Calculated properties

When diffusion of the pair of substitutional Ru and a vacancy on Al sites along the Σ5 (310)[001] symmetric tilt grain boundary in CsCl-type RhAl is calculated with r2SCAN (remark: not checked against measurements; a path might leave an antisite behind; not relaxed in its magnetic state; a lower path may exist), the migration barrier in the easiest direction minus the bulk's is -2.38 eV and the migration barrier in the easiest direction minus the bulk's, plus the segregation energy is -3.75 eV.